Calculated properties

Calculations on NbZr4Zn3 (space group P4/mmm) with PET-OMat-S (machine-learned potential) yield a heat of formation of -0.20 eV atom⁻¹.
With r2SCAN+D3(BJ)-ATM, we obtain for Ba4Ta2O9 (space group P63/m) a heat of formation of -3.26 eV atom⁻¹.
With r2SCAN+rVV10, we obtain for SnPtS3Te (space group P3m1) an average volume per atom of 22.9 Å³/atom.
With DFT-LDA, we obtain for CdGa2PbAs4 (space group I-42m) (remark: without LO-TO splitting) a highest Γ-point phonon frequency of 245 cm^-1.